GGA-PBEsol run on PbZrO3 [P4mm] (remark: without LO-TO splitting) finished: maximum zone-center phonon frequency (no LO-TO splitting) = 554 cm^-1
LDA run on RhCoPt2 [C2/m] finished: N(E) within ~0.2 eV of EF = 1.561 states/eV per atom, ⟨vF⟩ = 2.863 10⁵ m/s, DOS spin polarization near EF = -6.88 %, maximum atom-resolved spin moment = 1.774 μ_B